Calculated properties

Within r2SCAN+rVV10 with HSE06 band edges, RbDyO₂(101̄4) (R3̄m) with a CaF₂(110) (Fm3̄m) overlayer, lattice match 4 (remark: 4f levels left out) is found to have a VBM of CaF₂ relative to RbDyO₂ of -3.32 eV and a CBM of CaF₂ relative to RbDyO₂ of 1.14 eV.